rhombohedral Y<sub>2</sub>Sc<sub>2</sub>InN<sub>5</sub> (#160), neutral Y antisite on the Sc site (Y<sub>Sc</sub>) (site 1 of 2), cell size N<sub>atoms</sub> = 30 / DFT-r2SCAN / average outward displacement of the defect's nearest neighbors: 0.067 Å / maximum change in position of a host atom: 0.077 Å
orthorhombic HfTi<sub>2</sub>VO<sub>8</sub> (#65), neutral vacancy on the Ti sublattice (v<sub>Ti</sub>), cell size N<sub>atoms</sub> = 24 / DFT-PBEsol / average outward displacement of the defect's nearest neighbors: 0.182 Å / maximum change in position of a host atom: 0.329 Å
NbMoS2Se2 (P3m1), neutral Se vacancy (site 2 of 4), 36-atom cell / r2SCAN+D3(BJ) / average outward displacement of the defect's nearest neighbors: 0.018 Å / maximum change in position of a host atom: 0.075 Å
Ga8Se5S3 (Cm), neutral Se vacancy (site 2 of 5), 32-atom cell / PBE+D3(BJ) / average outward displacement of the defect's nearest neighbors: -0.235 Å / maximum change in position of a host atom: 0.247 Å
trigonal InAl<sub>3</sub>N<sub>3</sub>As (#156), neutral vacancy on the As sublattice (V<sub>As</sub>), +3% biaxial strain in the (0001) plane of the ordered structure, 32-atom supercell / DFT-PBEsol / average outward displacement of the defect's nearest neighbors: -0.074 Å / maximum change in position of a host atom: 0.477 Å
orthorhombic SnGeO<sub>4</sub> (#65), neutral vacancy on the Sn sublattice (V<sub>Sn</sub>), cell size N<sub>atoms</sub> = 24 / DFT-PBEsol / average outward displacement of the defect's nearest neighbors: 0.046 Å / maximum change in position of a host atom: 0.166 Å
tetragonal CoCuAl<sub>2</sub> (#123), neutral Cu antisite on the Co site (Cu<sub>Co</sub>), cell size N<sub>atoms</sub> = 32 / DFT-PBEsol / average outward displacement of the defect's nearest neighbors: 0.036 Å / maximum change in position of a host atom: 0.036 Å
rhombohedral GeSiCSn (#160), neutral Sn antisite on the Ge site (Sn<sub>Ge</sub>), -2% biaxial strain in the (0001) plane of the ordered structure, 28-atom supercell / DFT-PBE / average outward displacement of the defect's nearest neighbors: 0.107 Å / maximum change in position of a host atom: 0.135 Å
manganese(II) aluminate spinel, neutral vacancy on the O sublattice (V<sub>O</sub>), cell size N<sub>atoms</sub> = 56 / DFT-r2SCAN / average outward displacement of the defect's nearest neighbors: -0.072 Å / maximum change in position of a host atom: 0.333 Å
orthorhombic W<sub>3</sub>MoS<sub>8</sub> (#25), neutral vacancy on the S sublattice (V<sub>S</sub>) (site 1 of 4), cell size N<sub>atoms</sub> = 24 / PBE+D3(BJ) / average outward displacement of the defect's nearest neighbors: -0.043 Å / maximum change in position of a host atom: 0.051 Å
trigonal MgZnO<sub>2</sub> (#156), neutral vacancy on the Zn sublattice (V<sub>Zn</sub>), +2% biaxial strain in the (0001) plane, 36-atom supercell / DFT-PBEsol / average outward displacement of the defect's nearest neighbors: 0.291 Å / maximum change in position of a host atom: 0.565 Å
rhombohedral rhodium(III) fluoride (#167), neutral vacancy on the Rh sublattice (V<sub>Rh</sub>), cell size N<sub>atoms</sub> = 32 / DFT-PBE / average outward displacement of the defect's nearest neighbors: 0.101 Å / maximum change in position of a host atom: 0.140 Å
hexagonal Nb<sub>3</sub>Te<sub>4</sub> (#176), neutral Te antisite on the Nb site (Te<sub>Nb</sub>), cell size N<sub>atoms</sub> = 28 / DFT-r2SCAN / average outward displacement of the defect's nearest neighbors: 0.167 Å / maximum change in position of a host atom: 0.379 Å
trigonal Ba<sub>3</sub>N (#162), neutral vacancy on the N sublattice (V<sub>N</sub>), cell size N<sub>atoms</sub> = 24 / DFT-r2SCAN / average outward displacement of the defect's nearest neighbors: 0.240 Å / maximum change in position of a host atom: 0.250 Å
HfZr4CN4 (C2/m), neutral Zr vacancy (next to 6 N), 30-atom cell / DFT (LDA) / average outward displacement of the defect's nearest neighbors: 0.093 Å / maximum change in position of a host atom: 0.108 Å
In4TeSeS2 (P3m1, #156), neutral sulfur-on-tellurium antisite defect (site 1 of 2), supercell size: 48 atoms / PBE+D3(BJ) / average outward displacement of the defect's nearest neighbors: -0.113 Å / maximum change in position of a host atom: 0.114 Å
trigonal Ga<sub>3</sub>PAs<sub>2</sub> (#156), neutral vacancy on the As sublattice (V<sub>As</sub>) (site 2 of 2), cell size N<sub>atoms</sub> = 24 / DFT-PBE / average outward displacement of the defect's nearest neighbors: -0.140 Å / maximum change in position of a host atom: 0.251 Å
GeSi4C5 (P3m1), neutral Ge-on-Si antisite (site 4 of 4), 40-atom cell / DFT-PBEsol / average outward displacement of the defect's nearest neighbors: 0.059 Å / maximum change in position of a host atom: 0.069 Å
orthorhombic ZrBeSi (#63), neutral vacancy on the Si sublattice (V<sub>Si</sub>), +0.75% biaxial strain in the (10-10) plane of the ordered structure, 24-atom supercell / DFT-PBEsol / average outward displacement of the defect's nearest neighbors: -0.140 Å / maximum change in position of a host atom: 0.170 Å
hexagonal MgZn<sub>2</sub>O<sub>3</sub> (#186), neutral vacancy on the O sublattice (V<sub>O</sub>) (next to 1 Mg and 3 Zn), cell size N<sub>atoms</sub> = 36 / DFT-PBE / average outward displacement of the defect's nearest neighbors: -0.121 Å / maximum change in position of a host atom: 0.181 Å
cubic Mo<sub>3</sub>Fe<sub>3</sub>N (#227), neutral vacancy on the Fe sublattice (V<sub>Fe</sub>) (6-fold site), cell size N<sub>atoms</sub> = 28 / DFT-PBE (remark: not the ground state) / average outward displacement of the defect's nearest neighbors: -0.129 Å / maximum change in position of a host atom: 0.160 Å
demicheleite-(Cl) (bismuth thiochloride), neutral S antisite on the Cl site (S<sub>Cl</sub>), cell size N<sub>atoms</sub> = 24 / PBE+D3(BJ) / average outward displacement of the defect's nearest neighbors: -0.036 Å / maximum change in position of a host atom: 0.066 Å
CrW3C2N2 (Fmm2), neutral Cr-on-W antisite (next to 4 C and 2 N), under -2.4% of biaxial strain in the (001) plane (on the ordered crystal's own axes), 24-atom cell / DFT-PBEsol / average outward displacement of the defect's nearest neighbors: -0.037 Å / maximum change in position of a host atom: 0.040 Å
tetragonal Li<sub>4</sub>SrSe<sub>2</sub>I<sub>2</sub> (#123), neutral vacancy on the I sublattice (V<sub>I</sub>) (8-fold site), cell size N<sub>atoms</sub> = 36 / DFT-PBEsol / average outward displacement of the defect's nearest neighbors: -0.040 Å / maximum change in position of a host atom: 0.059 Å